BaLa2BeO5 (P21/c)
functional: DFT (r2SCAN)
mn* at 12° to the bc-plane normal: 2.2 m₀
conduction-band effective mass along b: 3.7 m₀
me* (12° from [001]): 4.0 m₀

Sr2InF7 (P21/c)
functional: DFT (r2SCAN)
electron effective mass at 6° from c*: 0.66 m₀
electron mass transverse to that direction: 0.60 m₀

Na3BaSr2Sb3 (Amm2)
functional: r²SCAN+rVV10
me*[100]: 0.15 m₀
electron effective mass along the c axis: 0.93 m₀
conduction-band effective mass along b: 1.2 m₀

K2CdSbH (P21/m)
functional: r²SCAN+rVV10
conduction-band effective mass along b: 0.12 m₀
effective mass of electrons at an angle of 20° to [101]: 0.51 m₀
effective mass of electrons at an angle of 13° to [10−1]: 3.2 m₀

Na2ThP2 (P-3m1)
functional: DFT (r2SCAN)
electron mass m* in the basal (ab) plane: 0.69 m₀
electron effective mass along the c axis: 1.1 m₀

CsYCuBr6 (P1)
functional: r²SCAN+rVV10
effective mass of electrons at an angle of 14° to [110]: 3.7 m₀
effective mass of electrons at an angle of 18° to [1−11]: 5.9 m₀
electron effective mass at 18° from c*: 46 m₀

C26H26Br2O2P2 (P-1)
functional: r²SCAN+rVV10
me* (6° from [001]): 2.7 m₀
effective electron mass at 4° to the b* axis: 3.4 m₀
me* at 5° from a: 20 m₀

CrSbI6 (C2)
functional: r²SCAN+U+rVV10
effective mass of electrons at an angle of 9° to [101]: 0.90 m₀
conduction-band effective mass along b: 3.0 m₀
effective mass of electrons at an angle of 8° to [10−1]: 5.8 m₀